DFT results

Q: What does r2SCAN give for Lu4Si3GeO14 (space group Pm)?
A: The frequency of the lowest Γ-point optical mode (negative values denote imaginary frequencies) is 82.48 cm^-1, the average ε_∞ is 3.236 and the directionally averaged long-wavelength refractive index is 1.799.

Q: What does SevenNet-l3i5 (machine-learned potential) give for Ta₂Nb₂Pt (space group #8) (+3.6% uniaxial deformation along [010], cell otherwise fixed)?
A: The frequency of the lowest Γ-point optical mode (negative values denote imaginary frequencies) is 79.30 cm^-1.